Calculated properties

According to r2SCAN, Al₃GaPt₂Sc₂ (Cm, #8) has an ε_1 at 633 nm of -2.8 and an imaginary part of the dielectric constant at a wavelength of 633 nm of 20.